We ran r2SCAN+rVV10 on the reaction Al* + 3 H(Me2amd)(g) → Al vacancy holding 3 H + Al(Me2amd)3(g) (Me2amd = N,N'-dimethylacetamidinate) at a top Al atom (originally bonded to 3 O) on bare a-Al₂O₃ slab (1.11 nm² supercell) (remark: this method missed its lab check on which materials etch; one patch of a glass that a learned potential made) and found that its ΔE_rxn per atom removed (overall reaction) is -1.80 eV.
We ran HSE06-D3(BJ)//r2SCAN+rVV10 on the reaction Zr* + 4 F* + 2 SiCl4(g) → ZrF2Cl2(g) + 2 SiFCl3(g) at the added Zr atom (originally bonded to 6 F) on β-ZrF₄(100) carrying one extra ZrF₄ formula unit (1.54 nm² supercell) (remark: r2SCAN+rVV10 missed its lab check on which materials etch) and found that its ΔE_rxn per atom removed (overall reaction) is 1.06 eV.
When the reaction Mn* + 2 Cl* + CO(g) → Mn vacancy + MnCl2(CO)(g) at a top Mn atom (originally bonded to 5 Cl) on MnCl₂(101̄4) (1.58 nm² supercell) is calculated with ωB97M-V//r2SCAN+rVV10 (remark: not checked against measurements), the ΔE_rxn per atom removed (overall reaction) is 2.76 eV.
When the reaction In* + 3 F* + 3 Sn(acac)2(g) → In vacancy + In(acac)3(g) + 3 SnF(acac)(g) at a top In atom (originally bonded to 3 O and 3 F) on surface-fluorinated bixbyite In₂O₃(111) (F coverage: 3.4 atoms/nm²) (1.78 nm² supercell) is calculated with ωB97M-V//r2SCAN+rVV10 (remark: r2SCAN+rVV10 missed its lab check on which materials etch), the ΔE_rxn per atom removed (overall reaction) is 4.43 eV.
We ran rev-vdW-DF2//r2SCAN+rVV10 on the reaction Ga* + 3 F* + 3 HBr(g) → Ga vacancy + GaBr3(g) + 3 HF(g) at a top Ga atom (originally bonded to 3 F and 2 O) on F-terminated β-Ga₂O₃(010) (11.6 F/nm²) (1.37 nm² supercell) (remark: r2SCAN+rVV10 missed its lab check on which materials etch; the surface is metastable, as it has a lower form) and found that its ΔE_rxn per atom removed (overall reaction) is 2.45 eV.
When the etch reaction MgCl2(s) + 2 CH4(g) → Mg(CH3)2(g) + 2 HCl(g) of MgCl₂ (bulk) in R-3m is calculated with rev-vdW-DF2//r2SCAN+rVV10 (remark: only r2SCAN+rVV10 has a lab check's verdict), the ΔE_rxn per atom removed (overall reaction) is 6.81 eV.
When the reaction Sc* + 3 F* + 2 CO(g) → Sc vacancy + ScF3(CO)2(g) at a top Sc atom (originally bonded to 5 F) on fivefold site of ScF₃(100) (1.62 nm² supercell) is calculated with RPBE//r2SCAN+rVV10 (remark: not checked against measurements; the vacancy's form may be peculiar to r2SCAN+rVV10), the ΔE_rxn per atom removed (overall reaction) is 3.90 eV.
We ran r2SCAN+rVV10 on the reaction Zr* + 4 F* + 3 HCl(g) → Zr vacancy + ZrFCl3(g) + 3 HF(g) at a top Zr atom (originally bonded to 6 F) on amorphous ZrF₄ model (1.39 nm² supercell) (remark: this method missed its lab check on which materials etch; one site of one small amorphous model) and found that its ΔE_rxn per atom removed (overall reaction) is 3.56 eV.
We ran HSE06-D3(BJ)//r2SCAN+rVV10 on the reaction Cu* + 2 Cl* + 2 HBr(g) → Cu vacancy + CuBr2(g) + 2 HCl(g) at a top Cu atom (originally bonded to 4 Cl) on CuCl₂(001) (1.67 nm² supercell) (remark: r2SCAN+rVV10 missed its lab check on which materials etch; a lower magnetic state may exist; its electronic state is in doubt) and found that its ΔE_rxn per atom removed (overall reaction) is 3.26 eV.
When the reaction Ga* + 3 F* + HCl(g) → GaF2Cl(g) + HF(g) at the added Ga atom (originally bonded to 6 F) on GaF₃(011̄2) with one added GaF₃ unit (2.01 nm² supercell) is calculated with RPBE//r2SCAN+rVV10 (remark: r2SCAN+rVV10 missed its lab check on which materials etch), the ΔE_rxn per atom removed (overall reaction) is 0.55 eV.
When the reaction Hf* + 4 Cl* + 2 HI(g) → Hf vacancy + HfCl2I2(g) + 2 HCl(g) at a top Hf atom (originally bonded to 4 O and 3 Cl) on chlorinated monoclinic HfO2(-111), with 9.2 Cl per nm² (1.31 nm² cell) is calculated with RPBE//r2SCAN+rVV10 (remark: r2SCAN+rVV10 missed its lab check on which materials etch; includes the strain of a crowded layer; may include a rearrangement of the surface), the ΔE_rxn per atom removed (overall reaction) is -2.14 eV.
When the etch reaction PdCl2(s) + CO(g) → PdCl2(CO)(g) of PdCl₂ (bulk) in Pnnm is calculated with RPBE//r2SCAN+rVV10 (remark: only r2SCAN+rVV10 has a lab check's verdict), the ΔE_rxn per atom removed (overall reaction) is -0.09 eV.
We ran r2SCAN+rVV10 on the reaction Hf* + 4 F* + 3 Si(CH3)3(OCH3)(g) → Hf vacancy + HfF(OCH3)3(g) + 3 SiF(CH3)3(g) at a top Hf atom (originally bonded to already come out onto the surface, 6.3 Å from its site, and has 6 F) on fluorinated monoclinic HfO2(-111), with 18.3 F per nm² (in a rebuilt form of the surface, 1.31 nm² cell) (remark: this method missed its lab check on which materials etch; the surface has many rebuilt forms, and lower ones may exist; the surface is metastable, as it has a lower form) and found that its ΔE_rxn per atom removed (overall reaction) is 2.53 eV.
When the reaction La* + 3 F* + 3 SiH4(g) → La vacancy + LaH3(g) + 3 SiH3F(g) at a top La atom (originally bonded to 9 F) on LaF₃(0001) (1.33 nm² supercell) is calculated with RPBE//r2SCAN+rVV10 (remark: r2SCAN+rVV10 missed its lab check on which materials etch), the ΔE_rxn per atom removed (overall reaction) is 7.49 eV.
We ran rev-vdW-DF2//r2SCAN+rVV10 on the reaction Al* + 3 F* + 2 Al(CH3)3(g) → Al vacancy + 3 AlF(CH3)2(g) at a top Al atom (originally bonded to 5 F) on fivefold-coordinated site on the α-AlF₃ (011̄2) surface (1.92 nm² supercell) (remark: r2SCAN+rVV10 missed its lab check on which materials etch) and found that its ΔE_rxn per atom removed (overall reaction) is 4.18 eV.
We ran r2SCAN+rVV10 on the reaction Hf* + 4 F* + 2 SiBr4(g) → Hf vacancy + HfF2Br2(g) + 2 SiFBr3(g) at a top Hf atom (originally bonded to 6 F) on amorphous HfF4 (1.39 nm² cell) (remark: this method missed its lab check on which materials etch; one site of one small amorphous model) and found that its ΔE_rxn per atom removed (overall reaction) is 2.26 eV.
We ran rev-vdW-DF2//r2SCAN+rVV10 on the etch reaction NiF2(s) + 2 Hacac(g) → Ni(acac)2(g) + 2 HF(g) of NiF₂ (bulk) in P42/mnm (remark: only r2SCAN+rVV10 has a lab check's verdict; another spin state is close in energy) and found that its ΔE_rxn per atom removed (overall reaction) is 0.44 eV.
We ran ωB97M-V//r2SCAN+rVV10 on the reaction Mg* + 2 F* + SiH4(g) → Mg vacancy + MgHF(g) + SiH3F(g) at a top Mg atom (originally bonded to 5 F) on MgF₂(110) (1.58 nm² supercell) (remark: r2SCAN+rVV10 missed its lab check on which materials etch) and found that its ΔE_rxn per atom removed (overall reaction) is 6.40 eV.
We ran ωB97M-V//r2SCAN+rVV10 on the reaction Ti* + 4 F* + 4 CH4(g) → Ti vacancy + Ti(CH3)4(g) + 4 HF(g) at a top Ti atom (originally bonded to 4 O and 2 F) on fluorinated anatase TiO₂(101) carrying 10.3 F/nm² (1.16 nm² supercell) (remark: r2SCAN+rVV10 missed its lab check on which materials etch) and found that its ΔE_rxn per atom removed (overall reaction) is 12.55 eV.
We ran ωB97M-V//r2SCAN+rVV10 on the etch reaction SnF4(s) + 2 Hacac(g) → SnF2(acac)2(g) + 2 HF(g) of SnF₄ (bulk) in I4/mmm (remark: only r2SCAN+rVV10 has a lab check's verdict) and found that its ΔE_rxn per atom removed (overall reaction) is 0.89 eV.
When the etch reaction InF3(s) + 3 HCOOH(g) → In(HCOO)3(g) + 3 HF(g) of InF₃ (bulk) in R-3c is calculated with RPBE//r2SCAN+rVV10 (remark: only r2SCAN+rVV10 has a lab check's verdict), the ΔE_rxn per atom removed (overall reaction) is 1.09 eV.
When the reaction Sn* + 4 F* + 3 Hacac(g) → Sn vacancy + SnF(acac)3(g) + 3 HF(g) at a top Sn atom (originally bonded to 5 O and 1 F) on fluorinated (110) face of rutile-phase SnO₂ carrying 9.3 fluorine atoms per square nanometer (1.29 nm² supercell) is calculated with ωB97M-V//r2SCAN+rVV10 (remark: r2SCAN+rVV10 missed its lab check on which materials etch; sensitive to the slab's thickness), the ΔE_rxn per atom removed (overall reaction) is 5.54 eV.
When the reaction Pb* + 2 F* + 2 Hhfac(g) → Pb vacancy + Pb(hfac)2(g) + 2 HF(g) at a top Pb atom (originally bonded to 7 F) on β-phase PbF₂(111) (1.35 nm² supercell) is calculated with RPBE//r2SCAN+rVV10 (remark: r2SCAN+rVV10 missed its lab check on which materials etch; the vacancy's form may be peculiar to r2SCAN+rVV10), the ΔE_rxn per atom removed (overall reaction) is 2.87 eV.
When the reaction Co* + 3 PF3(g) → Co(PF3)3(g) at the added Co atom (originally bonded to 3 Co) on Co(0001) with an adatom (1.31 nm² cell) is calculated with RPBE//r2SCAN+rVV10 (remark: not checked against measurements), the ΔE_rxn per atom removed (overall reaction) is -0.19 eV.